a single Pd adatom on Pt(111)
functional: PBEsol
remark: the same calculation in r2SCAN+rVV10 missed its lab check on barriers
lowest hopping diffusion barrier: 0.242 eV